Computed values

revPBE gives EuZnGeS4 in Fddd a spin contribution to the Eu magnetic moment of 6.80 μ_B.

r2SCAN+D3 gives Eu3S4 in I-43d a spin contribution to the Eu magnetic moment of 6.47 μ_B.

optB86b-vdW predicts that Eu2ZnGe2OS6 in P-421m has a spin contribution to the Eu magnetic moment of 6.69 μ_B.

revPBE gives EuKPSe4 in P2_1/m, no. 11 a spin contribution to the Eu magnetic moment of 6.82 μ_B.

vdW-DF2 predicts that rock-salt EuS in Fm-3m has a spin contribution to the Eu magnetic moment of 6.78 μ_B.

GGA-PBE predicts that EuGeLi2S4 in I-42m, no. 121 has a spin contribution to the Eu magnetic moment of 6.82 μ_B.

rev-vdW-DF2 gives rock-salt europium(II) telluride in Fm-3m, no. 225 a spin contribution to the Eu magnetic moment of 6.83 μ_B. As measured, it has an ordered moment of 6.94 μB (NaCl type, for Eu, extrapolated to 0 K).

DFT-LDA predicts that scheelite-type europium(II) tungstate has a spin contribution to the Eu magnetic moment of 6.47 μ_B and a spin contribution to the W magnetic moment of 0.00 μ_B.

RPBE predicts that EuKS4Si in P2_1, no. 4 has a spin contribution to the Eu magnetic moment of 6.41 μ_B.

RPBE predicts that EuMg2Sb2 in P-3m1 has a spin contribution to the Eu magnetic moment of 6.89 μ_B.

revPBE gives europium diselenide in I4/mcm, no. 140 a spin contribution to the Eu magnetic moment of 6.77 μ_B.

DFT-LDA predicts that europium hexaboride in Pm-3m, no. 221 has a spin contribution to the Eu magnetic moment of 6.61 μ_B.

LAK gives EuGe3Ir in I4mm, no. 107 a spin contribution to the Eu magnetic moment of 6.77 μ_B.

GGA-PBE gives BiEuO9W2 in Pnma, no. 62 a spin contribution to the Eu magnetic moment of 5.99 μ_B.

HSE06+D3 gives Cd2EuP2 in P-3m1, no. 164 a spin contribution to the Eu magnetic moment of 6.89 μ_B.

r²SCAN predicts that CdEuGeSe4 in Ama2, no. 40 has a spin contribution to the Eu magnetic moment of 6.84 μ_B.

optB88-vdW predicts that EuMnO3 in Pnma has a spin contribution to the Eu magnetic moment of 6.28 μ_B and a spin contribution to the Mn magnetic moment of 2.71 μ_B.

r²SCAN predicts that EuIr2Si2 in I4/mmm, no. 139 has a spin contribution to the Eu magnetic moment of 6.68 μ_B.

BLYP gives rock-salt europium(II) selenide in Fm-3m, no. 225 a spin contribution to the Eu magnetic moment of 6.84 μ_B. In the lab, it shows an ordered moment of 6.96 μB (NaCl type, for Eu, extrapolated to 0 K).

r2SCAN+D3 gives europium oxysulfate in C2/c, no. 15 a spin contribution to the Eu magnetic moment of 5.97 μ_B and a spin contribution to the O magnetic moment of 0.15 μ_B.

BLYP predicts that EuGeK2Se5 in P2_1/c, no. 14 (remark: it relaxed far from the starting structure) has a spin contribution to the Eu magnetic moment of 6.78 μ_B.

GGA-PBEsol gives EuGeKS4 in P2_1, no. 4 a spin contribution to the Eu magnetic moment of 6.36 μ_B.

r2SCANh predicts that EuP2Zn2 in P-3m1, no. 164 has a spin contribution to the Eu magnetic moment of 6.87 μ_B.

r2SCAN+D3 gives Eu3In2P4 in Pnnm, no. 58 a spin contribution to the Eu magnetic moment of 6.80 μ_B.